Computed values

## amorphous SiO2 with 4.1 OH per nm², reaction O-H* + Zr(NMe2)4 → O-Zr(NMe2)3* + HNMe2 (Zr(NMe2)4 = tetrakis(dimethylamido)zirconium) at a full inhibitor layer of (dimethylamino)trimethylsilane (bound by SiMe3(NMe2) + H* → SiC3H9* + C2H7N; 2.8 per nm²), less one molecule per cell,, 1.45 nm² cell, gas at 10 Pa
transition-state theory on r2SCAN+rVV10 results
remark: not checked against measurements; from a constrained structure, not a true saddle; one patch of a glass that a learned potential made; the slab has a lower form; with estimated vibrations
Arrhenius parameter E_a for the rate constant from the adsorbed state at 250 °C: 0.21 eV
log₁₀ of the Arrhenius prefactor for the surface reaction starting from the adsorbed state, in s⁻¹, at 250 °C: 9.9
decadic logarithm of the rate coefficient in s⁻¹ for reaction out of the adsorbed state at 250 °C: 7.8
log10 of the reverse rate constant in s⁻¹ at 250 °C: 1.3
log10 of the reactive sticking probability at 250 °C: -4.8

## amorphous Si3N4 with 4.3 NH2 and 4.3 NH per nm², reaction N-H* + MoF6 → N-MoF5* + HF at a full inhibitor layer of acetic acid (bound by AcOH + NH2* → C2H3O2* + NH3; 4.3 per nm²), less one molecule per cell,, 1.16 nm² cell, gas at 10 Pa
transition-state theory on HSE06-D3(BJ)//r2SCAN+rVV10 results
remark: not checked against measurements; its edge-sharing tetrahedra may be unusually reactive; one patch of a glass that a learned potential made; the slab has a lower form; with estimated vibrations
Arrhenius parameter E_a for the rate constant from the adsorbed state at 400 °C: 1.21 eV
decadic logarithm of the rate coefficient in s⁻¹ for reaction out of the adsorbed state at 400 °C: 4.1
log10 of the reverse rate constant in s⁻¹ at 400 °C: 1.2
Arrhenius activation energy for desorption of the gaseous product at 400 °C: 0.32 eV
log10 of the rate coefficient for desorption of the gaseous product in s⁻¹ at 400 °C: 13.1
log10 of the reactive sticking probability at 400 °C: -8.1